First-principles data

Q: What does r2SCAN+rVV10 give for the nickel platinum telluride NiPtTe2 (space group R3m, rhombohedral)?
A: The volume per atom is 21.4 Å³/atom.

Q: What does r2SCAN+rVV10 give for the zinc beryllium oxide Zn3BeO4 (space group P-43m, cubic)?
A: The volume per atom is 10.3 Å³/atom.

Q: What does r2SCAN+rVV10 give for AgIn3Sb2Te2 (space group P-4m2, tetragonal)?
A: The volume per atom is 34.1 Å³/atom.

Task: estimate the r2SCAN+rVV10 result for Ca10(AsO4)6(O2) (space group P1).
Answer: volume per atom 13.3 Å³/atom

Q: What does DFT-r2SCAN give for intermetallic Rb4Mg4RhBi3 (space group C2/m, monoclinic)?
A: The volume per atom is 34.2 Å³/atom.

Q: What does DFT-r2SCAN give for Li7AgCo8C32O32 (space group R3m)?
A: The volume per atom is 17.2 Å³/atom.

Task: estimate the DFT-PBEsol result for the chromium ruthenium phosphide CrRuP (space group P-62m, hexagonal).
Answer: volume per atom 12.7 Å³/atom

Q: What does DFT-r2SCAN give for Zr7TiNi7As8H (space group Pm, monoclinic)?
A: The volume per atom is 15.1 Å³/atom.

Q: What does DFT-r2SCAN give for MgOsB2 (space group Pnma)?
A: The volume per atom is 11.0 Å³/atom.

Q: What does DFT-r2SCAN give for intermetallic Hf3NiPt2 (space group Cmcm, orthorhombic)?
A: The volume per atom is 17.8 Å³/atom.

Task: estimate the HSEsol result for ordered Mg0.4Cd0.2Zn0.4Se (space group Imm2, orthorhombic).
Answer: volume per atom 24.8 Å³/atom

Q: What does DFT-r2SCAN give for RuO3 (ruthenium(VI) oxide) (space group R-3c, rhombohedral)?
A: The volume per atom is 10.9 Å³/atom.

Task: estimate the r2SCAN+rVV10 result for the calcium telluride Ca5Te3 (space group I4/mmm, tetragonal).
Answer: volume per atom 36.1 Å³/atom

Q: What does DFT-r2SCAN give for the francium scandium telluride FrScTe2 (space group C2/c, monoclinic)?
A: The volume per atom is 45.9 Å³/atom.

Q: What does r2SCAN+D4 give for ordered Hf1.5Ti0.5Po (space group Pmma, orthorhombic)?
A: The volume per atom is 25.6 Å³/atom.

Q: What does DFT-HSE06 give for the manganese titanium oxide Mn2Ti3O8 (space group P4332, cubic)?
A: The volume per atom is 11.9 Å³/atom.